1. VMo₇Ge₄Si₁₂ (space group No. 123): r2SCAN meta-GGA crystallographic density Dx 6.82 g/cm^3, E_hull (compound itself excluded from the hull) 31 meV atom⁻¹, cohesion energy 5.19 eV atom⁻¹, N(EF) 0.13 per eV per atom
2. Ba₄CrTiS₈ (space group No. 26): r2SCAN meta-GGA crystallographic density Dx 3.93 g/cm^3, E_hull (compound itself excluded from the hull) 20 meV atom⁻¹, cohesion energy 4.79 eV atom⁻¹
3. Ca₈La₈MnFe₈Ta₇O₄₈ (space group No. 1): r²SCAN+U crystallographic density Dx 6.61 g/cm^3, E_hull (compound itself excluded from the hull) 10 meV atom⁻¹
4. Hf5Pb2B8 (space group R-3m): r2SCAN meta-GGA crystallographic density Dx 11.68 g/cm^3, cohesion energy 6.63 eV atom⁻¹, N(EF) 0.271 per eV per atom